Calculated properties

Crystal  Symmetry  Method  Result  experiment
tetragonal tungsten bronze Ba3Nb5O15  -  r²SCAN  D_calc 5.82 g/cm³; signed distance to the hull of all other phases (positive above) 1 meV per atom; atomisation energy per atom 6.64 eV atom⁻¹; density of states at the Fermi energy 0.11 per eV per atom  -
sodium sulfocyanate (NaSCN)  Pnma, orthorhombic  r²SCAN  D_calc 1.79 g/cm³; signed distance to the hull of all other phases (positive above) 60 meV per atom; atomisation energy per atom 4.56 eV atom⁻¹  density 1.73 g/cm³ (rhombic, 293 K)
LaY2Co  Pnma, orthorhombic  r²SCAN  D_calc 5.70 g/cm³; signed distance to the hull of all other phases (positive above) 13 meV per atom; atomisation energy per atom 4.27 eV atom⁻¹; density of states at the Fermi energy 0.72 per eV per atom  -
wurtz-stannite Li2CdGeO4  -  r²SCAN  D_calc 4.70 g/cm³; signed distance to the hull of all other phases (positive above) -23 meV per atom; atomisation energy per atom 4.37 eV atom⁻¹  -